DFT results

Co1 Rh2 Se2 Te2 (space group Imma) was studied in GGA-PBEsol (remark: doubtful: the average over energy may be far from the value at the Fermi level itself, and can even change the other way), where its average DOS within approximately ±0.4 eV of the Fermi level equals 0.581 states/eV per atom. Within TM, Ti2MoSn (space group P42/mmc) is found to have an average DOS within approximately ±0.4 eV of the Fermi level of 1.270 states/eV per atom. Ru2PO5 (space group I41/amd) (on the lattice of Fe2PO5) was studied in r²SCAN, where its average DOS within approximately ±0.4 eV of the Fermi level equals 0.165 states/eV per atom. TaPt3Se8 (space group C2/m) (+1.6% uniaxial strain along [001]) was studied in r²SCAN, where its average DOS within approximately ±0.4 eV of the Fermi level equals 0.272 states/eV per atom. Ge1 Ta3 (space group I4̄) ((001) in-plane biaxial strain of +3%) was studied in r²SCAN, where its average DOS within approximately ±0.4 eV of the Fermi level equals 0.615 states/eV per atom, its E_strain equals 36.32 meV per atom and its mean in-plane stress (negative in compression) equals 10.87 GPa. Within LDA, Cu12 Ni1 Pt1 (space group P1̄) is found to have an average DOS within approximately ±0.4 eV of the Fermi level of 0.427 states/eV per atom. Within LAK, Ge1 Pt1 Zr1 (space group Pnma) is found to have an average DOS within approximately ±0.4 eV of the Fermi level of 0.229 states/eV per atom. Al2 C4 Ti3 W3 (space group P3m1) (uniaxial [0001] strain of +0.8%) was studied in LAK, where its average DOS within approximately ±0.4 eV of the Fermi level equals 0.371 states/eV per atom.